Computed values

BaAgIn6 (P4/mmm, no. 123) by MS2 (remark: doubtful: it includes the strain energy of another functional's geometry) => formation energy -0.29 eV per atom
Ag4AlGa3S8 (C2, no. 5) by r2SCAN => formation energy -0.71 eV per atom